Compound; Symmetry; Case; Theory; Result
MoPt8; I4/mmm; -; hybrid DFT (HSE06); atomic volume 15.1 Å³/atom
LaScNi₂Sn₂; P3̄m1, no. 164; -; PET-OMAD-S (machine-learned potential); min. optical phonon freq. at Γ (imag. as negative) 76.61 1/cm
TiCu₂; Cmcm, no. 63; -; DFT (r2SCAN); "a-axis lattice constant 7.918 Å; lattice parameter b 4.523 Å; unit-cell edge length c 4.376 Å; theoretical density 7.415 g/cm3; nearest-neighbor distance averaged over all atoms 2.561 Å"
K₃Bi₃TeS₂Se₃; Cm, no. 8; -; DFT (r2SCAN); "theoretical density 5.316 g/cm3; nearest-neighbor distance averaged over all atoms 2.979 Å; a-axis lattice constant 7.403 Å; lattice parameter b 12.87 Å; unit-cell edge length c 8.087 Å; ∠(a, c) of the conventional cell 108.0 deg"
MoRu₃Si₄; R3, no. 146; -; DFT-PBEsol; ΔEf -0.61 eV atom⁻¹
Ti₅Cu₃; Im3̄m, no. 229; -; DFT (r2SCAN); atomic volume 14.8 Å³/atom
FeRhCoSi; F4̄3m, no. 216; -2% strain applied along the [001] axis; DFT-PBEsol; min. optical phonon freq. at Γ (imag. as negative) 116.4 1/cm
gamma-MoC; -; (0001) biaxial strain, ε = -1%; r2SCAN+rVV10; "electronic density of states near the Fermi level (within about 0.2 eV) 0.190 states/eV per atom; average electron speed at the Fermi level 5.943 10⁵ m/s; strain energy Es 5.326 meV atom⁻¹; ⟨σ∥⟩ (tension positive) -8.390 GPa"
h-BN; -; -; r2SCAN+rVV10; min. optical phonon freq. at Γ (imag. as negative) 53.70 1/cm
LiCa₂PO; P4/mmm, no. 123; -; rMS-RPBEl; electron effective mass 0.28 m₀
Y₃GaSe₂; Immm, no. 71; -; optB88-vdW; electronic density of states near the Fermi level (within about 0.2 eV) 0.241 states/eV per atom
La2AgF8; C2/m; -; DFT-PBEsol; K0 37 GPa
NbRuSi; I4mm, no. 107; -; DFT-PBEsol; "ρ × λ (directional average) 11.00 10⁻¹⁶ Ω m²; ρ0λ within the basal plane 10.09 10⁻¹⁶ Ω m²; out-of-plane (c-axis) ρλ product 13.43 10⁻¹⁶ Ω m²; νH 0.303; polycrystalline P-wave velocity 6.601 km/s; isotropic aggregate VS 3.509 km/s"
NiFBr; P2₁/m, no. 11; -; rVV10; atomic volume 18.5 Å³/atom
In₅As₄Sb; R3m, no. 160; uniaxial [112̄0] strain of +1.5%, laterally clamped; DFT (r2SCAN); min. optical phonon freq. at Γ (imag. as negative) 29.02 1/cm
Pd₁₀ZnCd; C2/m, no. 12; -; DFT (r2SCAN); computed band-gap energy 0.00 eV